compound & symmetry & case & theory & remark & result \\
\hline
(101)-oriented α-cristobalite SiO$_2$ with surface Si–H species at an areal density of 4.9 nm⁻² & - & reaction Si-H* + MoOCl4 → Si-Cl* + MoHOCl3, 1.63 nm² supercell & r²SCAN+rVV10 & this method missed its lab check on barriers & reaction barrier from the adsorbed state 1.12 eV; transition-state energy relative to the separated reactants 0.61 eV \\
non-crystalline Si$_3$N$_4$ with 4.3 surface NH$_2$ and 4.3 surface NH per square nanometer & - & reaction [C5H7O2]* + Ru(tmm)(CO)3 → [C5H7O2]Ru(tmm)(CO)2* + CO (Ru(tmm)(CO)3 = tricarbonyl(trimethylenemethane)ruthenium) at a full inhibitor layer of acetylacetone (enol) (bound by Hacac + NH2* → C5H7O2* + NH3; 3.4 per nm²), 1.16 nm² supercell & rev-vdW-DF2//r²SCAN+rVV10 & not checked against measurements; from a constrained structure, not a true saddle; its edge-sharing tetrahedra may be unusually reactive; one patch of a glass that a learned potential made; the slab has a lower form & transition-state energy relative to the separated reactants 1.43 eV; reaction barrier from the adsorbed state 1.85 eV \\
tetragonal TiSrO$_3$ & #140 & $\mathrm{Cu_{Ti}}$ defect, charge -2, spin 1/2, about C1 symmetry, nucleus: Ti with 6 O at 1.80 to 2.06 Å, 3.86 Å from the atom with the most spin & r²SCAN on HSE06 geometries & hardly checked against measurements for such a metal; some of the distortion may be the host's own; in a test radical the isotropic part was over 25% off the all-electron value & isotropic hyperfine parameter a for ⁴⁷Ti -4.40 MHz; ⁴⁷Ti anisotropic hyperfine coupling b (A∥ = a + 2b) -0.42 MHz \\
amorphous InGaZnO$_4$ quenched at 270 K/ps & - & O atom (bonded to 1 In and 2 Ga; 2.84 Å from the defect) at interstitial H (charge +1; as a hydroxyl; nearest metals Ga at 2.5 Å, Zn at 2.5 Å, Ga at 2.7 Å, Ga at 3.4 Å and In at 3.4 Å) & LAK on r²SCAN geometries & such values missed their lab check; a learned potential made the glass & C_Q (e²qQ/h) of ¹⁷O 4.73 MHz \\
Mo(110)-(2×1) with 0.5 ML of O in threefold hollow sites & - & C atom (bonded to O and W, and to 3 Mo of the surface) of intact adsorbed W(CO)6, at a coverage of 0.89/nm² & PBEsol ΔSCF on r²SCAN+rVV10 geometries & its lab check passed, but had no case like this; at best metastable, as a reacted form is lower & E$_B$(C 1s) (E$_F$ = 0, calibrated to one experimental line) 284.71 eV \\
m-HfO$_2$ & - & $\mathrm{H_{i}}$-$\mathrm{Al_{Hf}}$, charge -1, spin 1/2, about C1 symmetry, nucleus: Hf with 7 O at 2.06 to 2.28 Å, 3.27 Å from the atom with the most spin & HSE06 & hardly checked against measurements for such a metal; this charge is never the stable one; the orbital term is left out, and may be large; the isotropic part lacks core polarization & ¹⁷⁷Hf HFC principal value A$_{ii}$ (lowest in magnitude) -4.27 MHz; hafnium-177 hyperfine interaction tensor eigenvalue with the middle absolute value -11.0 MHz; largest-magnitude principal value of the ¹⁷⁷Hf hyperfine tensor -13.6 MHz \\
gas-phase reaction TaF4(NEtMe) → TaF4(NHMe) + C2H4 & - & - & r²SCAN-D4//PBE0-D3(BJ) & not checked against measurements & reaction enthalpy at 298 K 82.6 kJ/mol \\
the reaction CHCHCHCHC* → CCHCHCHC* + H* on Co(0001) & - & - & optB88-vdW//rev-vdW-DF2 & not checked against measurements & surface reaction energy ΔE, each adsorbate in its own cell -0.40 eV \\